Calculated properties

formula; symmetry; case; theory; remark; result
monoclinic strontium gallium oxide (SrGa4O7); C2/c; mobile holes (h⁺); HSE06 with spin–orbit coupling; -; "maximum PF/τ at 300 K 11 ×10¹⁰ W/(m K² s); maximum PF/τ at 600 K 15 ×10¹⁰ W/(m K² s); maximum PF/τ at 900 K 16 ×10¹⁰ W/(m K² s)"
Nb2Te3O11; P21212; -; r2SCAN; has imaginary modes; "clamped-ion dielectric permittivity ε(∞) 4.49; refractive index n 2.12; birefringence 0.186; optical reflectivity at photon energies below Eg 0.129; electronic polarisability 31.8 Å³ per formula unit; highest longitudinal-optic (LO) polar mode frequency 952 cm-1"
monoclinic lutetium yttrium oxide (LuY15O24); C2; -; r2SCAN; -; "shortest Lu–O bond length 2.21 Å; shortest Y–O bond length 2.24 Å"
orthorhombic yttrium scandium oxide (Y3ScO6); Cmc2_1; -; r2SCAN; -; "root mean square displacement (RMSD) of Y along the crystallographic a axis at 298 K 0.069 Å; root-mean-square displacement of yttrium atoms along b at 298 K 0.066 Å; square root of the c-axis mean-square displacement (MSD) of Y at 298 K 0.066 Å; root mean square displacement (RMSD) of Sc along the crystallographic a axis at 298 K 0.078 Å; root-mean-square displacement of scandium atoms along b at 298 K 0.068 Å; square root of the c-axis mean-square displacement (MSD) of Sc at 298 K 0.059 Å"
Mn2P2S7; C2; -; r2SCAN; -; "average on-site force constant of Mn 100 N/m; average on-site force constant of P 357 N/m; average on-site force constant of S 155 N/m"
monoclinic BiSb3Te6; Cm; mobile holes (h⁺); r2SCAN with spin–orbit coupling; The undoped crystal's own electrons and holes change the coefficient by 10 μV/K or more up to 10¹⁸ per cm³ at 300 K, up to 10¹⁹ at 600 K and up to 10²⁰ at 900 K, and the second set's often at heavier doping and lower temperature too. Those values hang on the gap, and on giving electrons and holes the same relaxation time. r2SCAN usually makes a gap too narrow. HSE06 gives these bands a gap of 0.12 eV; "Seebeck coefficient S at T = 600 K and doping concentration 1e+18 cm⁻³ 56 uV/K; Seebeck coefficient S at T = 600 K and doping concentration 1e+19 cm⁻³ 134 uV/K; Seebeck coefficient S at T = 600 K and doping concentration 1e+20 cm⁻³ 176 uV/K; Seebeck coefficient S at T = 600 K and doping concentration 1e+21 cm⁻³ 46 uV/K"
Er2S3; Pnma; at 300 K; r2SCAN; -; "lattice thermal conductivity along the a axis 2.9 W/(m K); lattice thermal conductivity along the b axis 4.5 W/(m K); phonon thermal conductivity parallel to c 3.0 W/(m K)"
CuAl3As2Se2; P-4m2; electrons; HSE06 with spin–orbit coupling; -; "maximum PF/τ at 300 K 9.0 ×10¹⁰ W/(m K² s); maximum PF/τ at 600 K 26 ×10¹⁰ W/(m K² s); maximum PF/τ at 900 K 51 ×10¹⁰ W/(m K² s)"
orthorhombic silver manganese palladium oxide (AgMnPdO4); Imma; -; HSE06; -; "clamped-ion dielectric permittivity ε(∞) 7.50; refractive index n 2.74; birefringence 0.410; optical reflectivity at photon energies below Eg 0.216; electronic polarisability 13.9 Å³ per formula unit"
monoclinic RbGeCl3; P2_1/m; mobile holes (h⁺); HSE06 with spin–orbit coupling; -; "maximum PF/τ at 300 K 15 ×10¹⁰ W/(m K² s); maximum PF/τ at 600 K 24 ×10¹⁰ W/(m K² s); maximum PF/τ at 900 K 27 ×10¹⁰ W/(m K² s)"
double perovskite NaLa2OsO6; -; -; r2SCAN; without LO-TO splitting; highest Γ-point phonon frequency 699 cm-1
monoclinic AlPO4; P2_1; -; r2SCAN; signs depend on the cell's orientation; "electro-optic coefficient r22 -0.08 pm/V; electro-optic coefficient r32 0.00 pm/V"
monoclinic AuGeAs; C2; mobile holes (h⁺); HSE06 with spin–orbit coupling; -; "Seebeck coefficient S at T = 900 K and doping concentration 1e+18 cm⁻³ 72 uV/K; Seebeck coefficient S at T = 900 K and doping concentration 1e+19 cm⁻³ 318 uV/K; Seebeck coefficient S at T = 900 K and doping concentration 1e+20 cm⁻³ 244 uV/K; Seebeck coefficient S at T = 900 K and doping concentration 1e+21 cm⁻³ 109 uV/K"
trigonal La2O2(CN2); P-3m1; evaluated at temperature T = 300 K; r2SCAN; -; "force from third-order IFCs as % of that from second-order IFCs at classical thermal displacements 16; percentage of the inverse lifetime of heat-carrying phonons due to four-phonon collisions 23; coherence contribution to lattice thermal conductivity in percent 5"
monoclinic bismuth gallium rhodium sulfide (BiGaRh2S6); P2_1/m; -; r2SCAN with spin–orbit coupling; The undoped crystal's own electrons and holes change the coefficient by 10 μV/K or more up to 10¹⁸ per cm³ at 600 K and up to 10¹⁹ at 900 K, and the second set's often at heavier doping and lower temperature too. Those values hang on the gap, and on giving electrons and holes the same relaxation time. r2SCAN usually makes a gap too narrow. HSE06 gives these bands a gap of 1.55 eV; "electrical conductivity per relaxation time σ/τ of the undoped material at 600 K 0.0031 ×10¹⁸ per Ω m s; electrical conductivity per relaxation time σ/τ of the undoped material at 900 K 0.066 ×10¹⁸ per Ω m s"
rhombohedral CdGa4As4S; R3m; -; HSE06 with spin–orbit coupling; -; "intrinsic Seebeck coefficient at 600 K with DOS scattering -980 uV/K; intrinsic Seebeck coefficient at 900 K with DOS scattering -655 uV/K"
Ag2ZnSiSe4; I-4; -; r2SCAN; -; "electron Fröhlich parameter αe 0.359; conduction-band polaron binding energy 9.2 meV; electron polaron mass 0.15 m₀; ⟨ħω_LO⟩ 25 meV"
rhombohedral calcium bismuth oxide (CaBi3O6); R-3; -; r2SCAN with spin–orbit coupling; The undoped crystal's own electrons and holes change the coefficient by 10 μV/K or more up to 10²¹ per cm³ at 300 K, up to 10²¹ at 600 K and up to 10²¹ at 900 K, and the second set's often at heavier doping and lower temperature too. Those values hang on the overlap, and on giving electrons and holes the same relaxation time. r2SCAN can close a real gap. HSE06 gives these bands no gap; "ni(300 K) 2e+21 per cm³; ni(600 K) 2e+21 per cm³; ni(900 K) 2.1e+21 per cm³"
tetragonal NbOCl3; P-42_1m; n-type carriers; r2SCAN with spin–orbit coupling; The electrons are so heavy that they may hop rather than move in bands, which the calculation assumes; "Seebeck coefficient S at T = 600 K and doping concentration 1e+18 cm⁻³ -854 uV/K; Seebeck coefficient S at T = 600 K and doping concentration 1e+19 cm⁻³ -656 uV/K; Seebeck coefficient S at T = 600 K and doping concentration 1e+20 cm⁻³ -458 uV/K; Seebeck coefficient S at T = 600 K and doping concentration 1e+21 cm⁻³ -262 uV/K"
tetragonal barium gold indium oxide (Ba2AuInO4); P4/mmm; mobile holes (h⁺); r2SCAN with spin–orbit coupling; -; "Seebeck coefficient S at T = 300 K and doping concentration 1e+18 cm⁻³ 698 uV/K; Seebeck coefficient S at T = 300 K and doping concentration 1e+19 cm⁻³ 500 uV/K; Seebeck coefficient S at T = 300 K and doping concentration 1e+20 cm⁻³ 307 uV/K; Seebeck coefficient S at T = 300 K and doping concentration 1e+21 cm⁻³ 148 uV/K"
half-Heusler ErAuSn; F-43m; -; r2SCAN with spin–orbit coupling; The undoped crystal's own electrons and holes change the coefficient by 10 μV/K or more up to 10²⁰ per cm³ at 300 K, up to 10²⁰ at 600 K and up to 10²⁰ at 900 K, and the second set's often at heavier doping and lower temperature too. Those values, of which some even have their sign reversed, hang on the overlap, and on giving electrons and holes the same relaxation time. r2SCAN can close a real gap. In the DFT code and without spin-orbit coupling, HSE06 gives these bands a gap of 0.20 eV; "ni(300 K) 3.9e+19 per cm³; ni(600 K) 7.4e+19 per cm³; ni(900 K) 1.2e+20 per cm³"
monoclinic strontium hafnium telluride (SrHfTe3); C2/m; evaluated at temperature T = 600 K; r2SCAN+rVV10; -; "wavenumber below which modes carry 50% of the heat in a polycrystal with 100 nm grains 31 cm-1; wavenumber below which modes carry 90% of the heat in a polycrystal with 100 nm grains 100 cm-1"
tetragonal LaOCl; P4/nmm; -; r2SCAN; -; "electron Fröhlich parameter αe 2.86; conduction-band polaron binding energy 137 meV; electron polaron mass 1.5 m₀; ⟨ħω_LO⟩ 46 meV"
thiospinel CuFeCr4S8; -; -; r2SCAN; -; "shortest Cu–S bond length 2.28 Å; shortest Fe–S bond length 2.28 Å; shortest Cr–S bond length 2.38 Å"